{"compound": "bare Ge(100), with buckled dimers (p(2×2))", "system": "surface Ge atom (bonded to 3 Ge, and to Sn of the adsorbate; 0.8 Å below the adsorbate-free surface's top heavy atom) beside the adsorbed product of the step Sn(NMe2)4 → Sn(NMe2)3* + NMe2*, coverage 0.78 per nm²", "method": "PBEsol ΔSCF on r²SCAN+rVV10 geometries", "remark": "its lab check passed, but had no case like this; a 3p hole stands in for the 3d one; the product may have lower forms", "BE(Ge 3d5/2) relative to E_vac of the surface prior to adsorption (single-line experimental calibration) [eV]": 34.21, "ΔBE(Ge 3d5/2) vs. the substrate peak [eV]": 0.39}